Calculated properties

Q: What does harmonic transition-state theory on r²SCAN+rVV10//rev-vdW-DF2 give for the reaction Ta(CH3OH)(CH3O)4(NH2)* → Ta(CH3O)4(NH2)* + CH3OH* on N-terminated ε-TaN(10-11) (remark: the same calculation in rev-vdW-DF2 missed its lab check on barriers)?
A: The log10 of the forward rate constant in s⁻¹ (200 °C) is 8.9, the log10 of the forward rate constant in s⁻¹ (300 °C) is 9.4 and the log10 of the forward rate constant in s⁻¹ (400 °C) is 9.8.